Formula, Symmetry, Method, Result
rhombohedral Bi2SnS4, "R-3m, No. 166", "a photodiode's simulation (drift-diffusion, with HSE06's gap and carriers and r2SCAN's spectrum)", photodiode 3 dB bandwidth 4.97 GHz; product of 3 dB bandwidth and QE 4.97 GHz; photocurrent density at saturation 2051.8 A/cm²; quantum efficiency at a wavelength of 850 nm 100 %
cubic RbBiO3, "Pm-3m, No. 221", "r2SCAN, from the Fermi surface", average plasma frequency 2.52 eV